Simulation summary

When MgScAu2Si2 (P-6m2) is calculated with HSEsol+SOC, the calculated bandgap is 0.00 eV.

When copper replacing palladium in Co3PdN (cobalt palladium nitride) (Pm-3m, no. 221) (sublattice concentration 1/8) is calculated with DFT-PBEsol, the substitution energy E_sub is 0.11 eV.